Simulation summary

- 2H graphite (C), ε_biax = -0.5% in the (0001) plane: rev-vdW-DF2 isotropic shear modulus μ (Hill approximation) 116.8 GPa, Young's modulus E in the Hill approximation 284.5 GPa, elastic tensor component C11 1105 GPa, elastic tensor component C12 204.7 GPa, elastic tensor component C13 -1.12 GPa, elastic tensor component C33 43.49 GPa [experiment: unstrained C (graphite, P63/mmc): shear modulus 9.7 GPa (polycrystal, 298 K, isotropic graphite, extrapolated to zero porosity), Young's modulus 1000 GPa (single crystal, whisker, tensile modulus along whisker axis), C11 1060 GPa (velocity of sound), C12 180 GPa (300 K), C13 15 GPa (298 K, highly ordered pyrolytic graphite, in air), C33 37.1 GPa (highly oriented pyrolytic graphite)]